Calculated properties

| Formula | System | Functional | Remark | Change in the same atom's Ru 3d binding energy on introducing the defect [eV] |
|---|---|---|---|---|
| amorphous SiO2 between Ru(0001) electrodes with 1.1 more O per nm² | Ru atom (bonded to 1 O at 1.93 Å and 9 Ru at 2.55 to 2.75 Å; bonded to the added O; 4.1 Å into the electrode from the electrode's other outer plane) at interstitial O (3.5 Å into the electrode from the electrode's outer plane) in a stack | LAK ΔSCF on r²SCAN geometries | atoms' shifts narrowly missed their lab check; one small model of the interface | 0.23 |